Calculated properties

| compound | case | theory | remark | result |
|---|---|---|---|---|
| I substituting for one Si atom at a depth of 2.3 Å in Mo/Si-terminated tetragonal MoSi2(110) | - | rev-vdW-DF2 | this method missed its lab check on pure metals | incorporation energy of I in place of Si (I supplied by gaseous HI minus ½ H2, displaced atom going to crystalline Si) 3.85 eV; ΔE_seg (this site minus the equivalent site at 4.5 Å depth) -0.41 eV |
| Cu in place of one Ti atom 2.2 Å below the TiN(100) surface | - | r2SCAN+rVV10 on rescaled rev-vdW-DF2 geometries | the same calculation in rev-vdW-DF2 missed its lab check on pure metals | substitutional formation energy E_form (Cu supplied by solid copper, Ti removed to solid titanium) 4.26 eV; ΔE_seg (this site minus the equivalent site at 4.2 Å depth) -0.35 eV |
| single Pd-for-Ti substitution 1.3 Å deep in the Si-terminated C49-TiSi2(021) slab | lattice parameters a < c < b, relaxed Pd sits off-site | r2SCAN+rVV10 on rescaled rev-vdW-DF2 geometries | the same calculation in rev-vdW-DF2 missed its lab check on pure metals; the real surface would probably be partly covered by its own adatoms | substitutional formation energy E_form (Pd supplied by solid palladium, Ti removed to solid titanium) 1.61 eV; ΔE_seg (this site minus the equivalent site at 4.5 Å depth) -1.06 eV |
| Sc in place of one Ru atom 3.0 Å below the Ru(10-10) surface | - | BEEF-vdW on rescaled rev-vdW-DF2 geometries | the same calculation in rev-vdW-DF2 missed its lab check on pure metals | substitutional formation energy E_form (Sc supplied by solid scandium, Ru removed to solid ruthenium) -0.62 eV; ΔE_seg (this site minus the equivalent site at 4.6 Å depth) -0.21 eV |